Relaxed structures from a DFT study of the etch step (*O)SiF3 + HF(g) + NH3(g) → *OH + NH3(g) + SiF4(g) (HF breaking the last Si-O back bond, with NH3 as the proton's relay; once the site has reacted with 2 HF) on α-cristobalite SiO2(101) with 4.9 F per nm²

They can include metastable forms, forms that only their symmetry keeps from distorting, and reference structures, such as a clean host or a free molecule. Many lattices were held, and may come from another functional. Learned potentials proposed many of the starting structures, and made any amorphous part.

A slab (11 F, 14 H, 1 N, 56 O and 32 Si atoms), relaxed in r2SCAN+rVV10 with the first 40 atoms held:
114
Lattice="12.8567 0 0 -2.0524 12.6918 0 0 0 25" pbc="T T F"
H 7.08 2.814 6
H 3.353 5.987 6
H -0.375 9.16 6
H 8.755 12.333 6
H 1.73 0.184 6.474
H 10.859 3.357 6.474
H 7.132 6.53 6.474
H 3.405 9.703 6.474
O 5.86 1.102 7.332
O 2.133 4.275 7.332
O 11.262 7.448 7.332
O 7.535 10.621 7.332
Si 6.589 2.542 7.355
Si 2.862 5.715 7.355
Si -0.866 8.888 7.355
Si 8.264 12.061 7.355
Si 2.254 0.295 7.843
O 9.267 0.518 7.774
Si 11.383 3.467 7.843
O 5.539 3.691 7.774
Si 7.656 6.64 7.843
O 1.812 6.864 7.774
Si 3.929 9.813 7.843
O 10.941 10.037 7.774
O 0 2.816 7.898
O 9.129 5.989 7.898
O 5.402 9.162 7.898
O 1.675 12.335 7.898
Si 5.232 0.017 8.345
O 2.383 1.84 8.29
Si 1.505 3.19 8.345
O 11.512 5.013 8.29
Si 10.634 6.363 8.345
O 7.785 8.186 8.29
Si 6.907 9.536 8.345
O 4.058 11.358 8.29
O 7.806 2.577 8.414
O 4.078 5.75 8.414
O 0.351 8.923 8.414
O 9.481 12.096 8.414
Si 9.098 1.712 8.849
Si 5.377 4.892 8.841
Si 1.652 8.066 8.844
Si 10.78 11.238 8.846
O 10.404 2.672 8.87
O 6.685 5.84 8.87
O 2.955 9.019 8.866
O -0.777 12.198 8.867
O 5.227 0.673 9.817
O 1.559 3.859 9.817
O 10.665 6.998 9.833
O 6.957 10.18 9.822
O 8.886 1.107 10.338
O 5.175 4.294 10.332
O 1.47 7.463 10.331
O 10.6 10.642 10.335
Si 4.772 0.359 11.335
O 0.447 2.094 11.348
Si 1.086 3.571 11.328
Si 10.165 6.75 11.344
O 5.868 8.314 11.28
Si 6.384 9.858 11.305
O 1.959 11.62 11.314
O 9.443 5.301 11.387
O 11.134 0.656 11.641
O 5.12 10.728 11.707
Si 9.638 1.249 11.755
O 3.69 1.472 11.827
O 7.329 3.759 11.799
Si 5.848 4.405 11.793
O -0.005 4.668 11.782
O 3.617 6.977 11.821
Si 2.133 7.618 11.8
O 9.111 7.885 11.78
Si -1.612 10.776 11.814
O -0.145 10.107 11.858
H 5.013 11.671 11.944
O 6.096 0.381 12.231
Si 12.59 0.974 12.246
O 9.742 2.809 12.187
O 2.249 9.16 12.242
O -1.44 12.326 12.245
O 2.343 3.667 12.34
Si 8.823 4.119 12.267
O 5.974 5.927 12.302
Si 5.13 7.302 12.276
O 7.634 9.999 12.337
Si 1.361 10.498 12.293
O 11.423 6.789 12.356
Si 3.569 2.734 12.807
Si -0.151 5.919 12.795
O 1.185 6.81 12.829
Si 8.916 9.137 12.79
O 10.258 10.023 12.837
O 8.855 0.42 12.896
O 4.935 3.594 12.851
H 6.193 0.741 13.164
F 12.454 1.522 13.719
F 5.13 7.881 13.743
F 8.773 4.591 13.786
F 1.36 11.055 13.768
F 8.664 8.575 14.238
F 3.311 2.273 14.29
F -0.396 5.378 14.25
Si 7.032 12.587 14.395
F 6.519 1.216 14.519
F 8.45 11.903 14.487
F 5.964 11.52 14.784
H 6.543 2.27 14.967
H 5.716 3.921 15.226
H 7.365 3.96 15.157
F 9.117 1.077 15.428
N 6.563 3.424 15.486
H 6.609 3.362 16.497
